Calculated properties

Compound  Space group  Case  Functional  Result
ordered Sr0.5Ca0.5S3  C2, No. 5  -  r²SCAN with spin–orbit coupling  S (undoped, highest-σ direction, 600 K) 321 μV K⁻¹; S (undoped, highest-σ direction, 900 K) 237 μV K⁻¹; intrinsic Seebeck coefficient along the second most conductive axis at 600 K -26 μV K⁻¹; intrinsic Seebeck coefficient along the second most conductive axis at 900 K 81 μV K⁻¹; intrinsic thermopower along the third most conductive direction at 600 K 629 μV K⁻¹; intrinsic thermopower along the third most conductive direction at 900 K 467 μV K⁻¹
ZrVSi2O7  C2, No. 5  absolute temperature 600 K  r²SCAN+U  frequency below which phonons contribute 50% of κL 72 cm^-1; frequency below which phonons contribute 90% of κL 303 cm^-1
AuIn3O6  P-1, No. 2  absolute temperature 300 K  r2SCAN  κL ∥ a (within one 100 nm grain) 5.2 W/m·K; κL along b in a single 100 nm grain 5.2 W/m·K; lattice thermal conductivity κL of an individual 100 nm crystallite along the c axis 4.0 W/m·K
hexagonal diamond Si  P6_3/mmc, No. 194  -  r2SCAN  specific heat (300 K) 0.707 kJ/(kg K)